| Compound | Space group | Case | Functional | Theoretical energy gap between occupied and unoccupied states [eV] |
|---|---|---|---|---|
| GaAlPSb | Pm, monoclinic | Sn-on-Al substitution (Sn_Al) (site 1 of 3), 1-in-12 replacement | WC | 0.000 |